First-principles data

| Compound | Symmetry | Case | experiment | Method | Remark | E$_f$ [eV/atom] |
|---|---|---|---|---|---|---|
| tetragonal MnFe$_4$B$_2$Ge | I4/mcm, No. 140 | - | - | DFT (PBE) | - | -0.25 |
| CoNi2Cu | P3m1 | - | - | DFT (PBEsol) | - | 0.05 |
| orthorhombic ZrTaSi | Pnma, No. 62 | - | - | DFT (PBEsol) | - | -0.78 |
| C14 Be$_2$Fe | - | - | - | DFT (PBEsol) | - | -0.28 |
| trigonal LaLuO$_3$ | P3m1, No. 156 | - | - | revPBE | - | -3.20 |
| orthorhombic MnCu$_7$Sb$_4$ | Amm2, No. 38 | - | - | SevenNet-l3i5 (machine-learned potential) | - | 0.03 |
| KBiV2O6 | P4mm | - | - | PBE+U | - | -2.25 |
| cubic ordered Zr$_{0.5}$Hf$_{0.5}$Fe$_2$ | F$\bar{4}$3m, No. 216 | - | - | PET-OMat-S (machine-learned potential) | - | -0.30 |
| tetragonal Nd₂HgGeO₆ | P4/mmm, #123 | - | - | MACE-MPA-0 (machine-learned potential) | - | -1.92 |
| tetragonal Sc$_2$PI$_3$ | P4/mmm, No. 123 | - | - | DFT (PBE) | - | -0.92 |
| hexagonal SbNbSe$_4$ | P$\bar{6}$m2, No. 187 | - | - | DFT (PBE) | doubtful: it includes the strain energy of another functional's geometry | -0.32 |
| orthorhombic Pb$_3$SiO$_8$ | Cmmm, No. 65 | - | - | DFT (PBE) | - | -1.17 |
| trigonal Mo$_2$Re$_2$S$_7$Se | P3m1, No. 156 | - | - | DFT (PBE) | doubtful: it includes the strain energy of another functional's geometry | -0.58 |
| rhombohedral ordered Ge$_{1.5}$Si$_{1.5}$N$_4$ | R$\bar{3}$m, No. 166 | - | - | DFT (PBEsol) | - | -0.70 |
| orthorhombic B$_2$NAs | Cmm2, No. 35 | - | - | r2SCAN meta-GGA | doubtful: it includes the strain energy of another functional's geometry | 0.00 |
| monoclinic KNiSi$_2$O$_6$ | C2/c, No. 15 | - | - | PBE+U | - | -2.46 |
| monoclinic ordered Zr$_{0.75}$Hf$_{0.25}$O$_2$ | C2/c, No. 15 | - | - | SevenNet-l3i5 (machine-learned potential) | - | -3.35 |
| orthorhombic Re₂S₃Te | Pmn2₁, orthorhombic | - | - | rev-vdW-DF2 | - | -0.24 |
| rock-salt AgBr | Fm-3m | started as rocksalt | formation enthalpy -99.51 kJ/mol (298 K) | r2SCAN meta-GGA | - | -0.55 |
| tetragonal In$_2$GaBAs$_4$ | I$\bar{4}$, No. 82 | - | - | rev-vdW-DF2 | - | -0.08 |
| tetragonal CdGa$_2$S$_4$ | I$\bar{4}$, No. 82 | - | - | PET-MAD-S 1.6 (machine-learned potential) | - | -0.88 |
| orthorhombic ordered Si$_{0.125}$Ge$_{0.875}$ | Amm2, No. 38 | - | - | r2SCAN meta-GGA | - | 0.11 |
| rhombohedral SnGeSb$_2$Se$_5$ | R3m, No. 160 | - | - | r²SCAN+rVV10 | doubtful: it includes the strain energy of another functional's geometry | -0.27 |
| monoclinic Co$_3$NiGe$_2$Si$_2$ | Pm, No. 6 | - | - | PET-OMat-S (machine-learned potential) | - | -0.37 |
| rhombohedral Mn$_2$Ni$_4$MgGa | R$\bar{3}$m, No. 166 | - | - | DFT (PBEsol) | - | -0.17 |
| orthorhombic Ti$_2$Nb$_3$C$_2$N$_3$ | Amm2, No. 38 | - | - | SevenNet-0 (machine-learned potential) | - | -0.82 |
| rhombohedral Cd$_2$Ge$_2$N$_3$Br$_3$ | R3, No. 146 | - | - | r2SCAN meta-GGA | - | -0.12 |
| tetragonal Sr$_2$TiTaSe$_6$ | P4/mmm, No. 123 | - | - | SevenNet-l3i5 (machine-learned potential) | - | -1.21 |
| filled skutterudite LaOs$_4$P$_{12}$ | - | - | - | DFT (PBE) | doubtful: it includes the strain energy of another functional's geometry | -0.64 |
| rhombohedral In$_2$Al$_5$P$_7$ | R3m, No. 160 | - | - | PET-OMAD-S (machine-learned potential) | - | -0.44 |
| vacancy-ordered double perovskite K$_2$TiCl$_6$ | - | - | formation enthalpy -1747 kJ/mol | DFT-LDA | - | -2.02 |
| Y2O3 | P42/nnm | - | Y2O3 (C): formation enthalpy -1905.3 kJ/mol (298 K) | SevenNet-l3i5 (machine-learned potential) | - | -3.07 |